DFT results

[HSE] CdSnSbP (Cc), Sn on Cd's site: double donor level (2+/+) above Ev = 0.57 eV, double donor level (2+/+) below Ec = 0.02 eV, donor level (+/0) above Ev = 0.59 eV, donor level (+/0) below Ec = 0.00 eV
[r2SCAN with HSE06 band edges] cubic ZnO (F-43m, cubic), F_O center (remark: further charges may be stable): donor level (+/0) above Ev = 2.37 eV, donor level (+/0) below Ec = 0.03 eV
[r²SCAN] orthorhombic Sc2ZrO (Cmmm, orthorhombic), (100) face, Sc2ZrO termination above Sc2ZrO: WF = 3.53 eV
[HSE] scheelite-type LaAsO4, N_O center: triple donor level (3+/2+) above Ev = 1.31 eV, triple donor level (3+/2+) below Ec = 4.96 eV, acceptor level (0/-) above Ev = 2.79 eV, acceptor level (0/-) below Ec = 3.48 eV
[r²SCAN] Mg2AgSn (P4/mmm), (102) surface, ending in Mg over AgSn: WF = 3.98 eV
[r2SCAN with HSE06 band edges] rhombohedral Ba3Sc4O9 (R-3m, rhombohedral), V_Ba center, on the 6c site with fractional coordinates (0, 0, 0.42): no. of unpaired e⁻ (charge +2) = 0.00, no. of unpaired e⁻ (charge +1) = 1, no. of unpaired e⁻ (charge 0) = 0.00, no. of unpaired e⁻ (charge -1) = 1, no. of unpaired e⁻ (charge -2) = 0.00
[r²SCAN] LaFeN3 (P-1), neutral N vacancy, site 2i at 0.3 0.73 0.09, N-rich: formation energy without structural relaxation = 1.13 eV, net moment change = 1 Bohr magnetons
[HSE] monoclinic Ca3Mo2O7 (Cc, monoclinic), (110) face, O (out of CaO) termination above Ca (out of CaO) and MoO3, from the bulk band edges: electron affinity (EA) = 2.25 eV
[r2SCAN+rVV10] monoclinic CuMgInTe3 (Cm, monoclinic), (010) face, CuMgInTe3 termination above CuMgInTe3, from the bulk band edges: VBM depth below vacuum = 4.90 eV
[r²SCAN] tetragonal YRu2Ge2 (I4/mmm, tetragonal), (103) face, Ru termination above Ge: surface formation energy = 1.53 J/m²
[r2SCAN with HSE06 band edges] hexagonal Dy3AgGeS7 (P63, hexagonal), V_Ge center, under the most favorable growth conditions for the defect (remark: further charges may be stable): formation energy (charge +2, Fermi level at VBM) = 0.45 eV, formation energy (charge +1, Fermi level at VBM) = 1.61 eV, formation energy (charge 0, Fermi level at VBM) = 2.68 eV, formation energy (charge -1, Fermi level at VBM) = 4.38 eV, formation energy (charge -2, Fermi level at VBM) = 5.33 eV, formation energy (charge -4, Fermi level at VBM) = 8.70 eV
[r2SCAN with HSE06 band edges] monoclinic Al4TiO8 (C2/m, monoclinic), Nb_Ti center (remark: further charges may be stable): no. of unpaired e⁻ (charge +1) = 0.00, no. of unpaired e⁻ (charge 0) = 1